Simulation summary

1T-hafnium diselenide, ultrathin sheet, layer number N = 1 | DFT (LDA) | ionisation energy: 5.7 eV
GeS2 (space group P42/nmc), neutral O interstitial, 24-atom cell | PBE+D3(BJ) | calculated widest band gap in the vicinity of the Fermi level: 0.965 eV | calculated energy separation between the highest filled and lowest empty states: 0.965 eV [observed: undoped GeS2 (amorphous): optical gap = 3.07 eV (298 K, Tauc gap)]
Al2SbAs (space group P-4m2), Sn_As center, site fraction 1/8 | DFT-PBEsol | lattice parameter a: 4.207 Å | c lattice constant: 5.947 Å | mean dopant-site bond length (CN = 4): 2.640 Å | per-atom volume change ΔV/V_0: 1.539 %
C2As2Te (space group P-3m1) | PBE+D3(BJ) | density of electronic states g(E) within roughly 0.4 eV on either side of the Fermi level: 0.236 states/eV per atom